We ran PET-OMat-S (machine-learned potential) on a Zn_i[0] center in BaSi2 in P6/mmm (36-atom cell, Ba-rich) and found that its formation enthalpy is 2.5 eV. We ran BEEF-vdW on a (100) slab of Al6P5Sb in C2 (17.7 Å film) and found that its IP is 5.6 eV. We ran PBEsol on Pd substituting for Al in delafossite CuAlO2 in R-3m (1 in 13) and found that its substitution energy is 7.4 eV. We ran r2SCAN on a Sb_W center (11-fold site) in WAl4 in Cm (1 in 6) and found that its substitution energy is 2.9 eV. When CsTl3K4S4 in Pm is calculated with HSE06, the directional harmonic mean hole mass ⟨1/mh*⟩⁻¹ is 1.616 m₀ and the median photon energy of the optical transitions is 5.025 eV. When Re3P4 in P-1 is calculated with SOGGA, the mean density of states in a window of roughly ±0.4 eV centred on EF is 0.399 states/eV per atom. When Mn substituting for Ti (site 1 of 3) in Ti4Ni3 in R-3 (1 in 16) is calculated with r²SCAN+rVV10, the substitution energy is -1.0 eV. We ran PBEsol on BaPtAuAsSb in P4/nmm and found that its ΔHf is -0.7 eV atom⁻¹.